Simulation summary

hybrid DFT (HSE06) run on Ti2Ru3As2 [R3m] finished: computed E_gap = 0.9 eV
hybrid DFT (HSE06) run on RhCdRbCl6 [P312] finished: computed E_gap = 3.6 eV